Computed values

Calculations on TcMn6Os (P-6m2, hexagonal) with isotropic Eliashberg theory in PBEsol yield an isotropic Eliashberg T_c of 11.3 K. Calculations on CaMgIn2O5 (Cmcm, orthorhombic) with r2SCAN meta-GGA yield a formation energy of -2.39 eV/atom. Calculations on Ba2MnF7 (Cc, monoclinic) with r2SCAN+U yield a formation energy of -3.68 eV/atom. Calculations on ordered Ba0.2Ca0.8Te (R-3m, rhombohedral) (compare: mixture) with BEEF-vdW yield an energy of formation ΔE_f at the BEEF-vdW level of -1.704 eV/atom, a σ(ΔE_f) over the BEEF-vdW ensemble of 0.137 eV/atom, a spread of ΔE = E − E(competing-phase mixture) of 3 meV/atom and an ensemble probability of stability against decomposition into its competing phases of 0.00 %. With r2SCAN meta-GGA, we obtain for Zr2CuSi (C2/m) a formation energy of -0.59 eV/atom. Calculations on the (11-20) AcAg3Sc2O6 surface (P6_3/mcm, hexagonal) with r2SCAN meta-GGA yield an IP of 4.87 eV. Calculations on FeTcF7 (C222_1, orthorhombic) with r2SCAN+U+rVV10 yield a formation energy of -2.47 eV/atom. With r2SCAN meta-GGA, we obtain for the (011) surface of CrS (P63/mmc) a work function of 4.28 eV. Calculations on RbNdTa2O6 (P-1, triclinic) with r2SCAN meta-GGA yield a formation energy of -2.98 eV/atom. Calculations on BiSc2Se5 (C2/m, monoclinic) with r2SCAN+rVV10 yield a formation energy of -1.33 eV/atom. With r2SCAN meta-GGA, we obtain for Ca7Ni13 (Pmna, orthorhombic) a volume per atom of 15.7 Å³/atom. Calculations on ordered PaSe0.8S0.2 (R-3m, rhombohedral) with r2SCAN meta-GGA yield a formation energy of -1.43 eV/atom. Calculations on YBiSnO6 (P21/c) with r2SCAN+rVV10 yield a volume per atom of 12.9 Å³/atom. Calculations on calcium ferrite-type NaV2O4 (element: Na) with r2SCAN+U yield a mean Na extraction potential from full to zero Na content of 2.76 V. Calculations on BiCr2O5 (P2_1/c, monoclinic) with r2SCAN meta-GGA yield a B_0 of 142 GPa. Calculations on Mg4VO5 (I4/m, tetragonal) (double counting: following, bands: r2scan, kelvin: 600) with r2SCAN+DMFT at 600 K yield a share of the density of states projected onto magnetic ions at the poorer gap edge in dynamical mean-field theory (0 if there is no gap or a wide band sets it) of 0.00 %.